Computed values

Q: What does a mean-field microkinetic model on optB88-vdW//rev-vdW-DF2 (worse than guessing on published processes) give for Ru growth on Ru(0001) by thermal ALD with dicarbonyl(cyclopentadienyl)(methyl)ruthenium(II) followed by NH3 (doses: 10 Pa for 2 s then 100 Pa for 10 s, with 5 s purges) (remark: this model missed its lab check; the model has no sink for the precursor's carbon, so any that stays limits growth; no growth of Ru, with solid C favoured; that may be false, as this functional puts deposition too far uphill; the cycles swing, perhaps falsely, and their mean is taken)?
A: The net Ru atom uptake per ALD cycle at 400 °C is 0.10 atoms/nm².